Within rVV10, TaSe2H (R3m) is found to have an elastic constant C13 of 13.00 GPa, an elastic constant C33 of 49.82 GPa, an elastic constant C44 of 11.12 GPa and a polycrystalline Poisson's ratio ν (Hill average) of 0.260.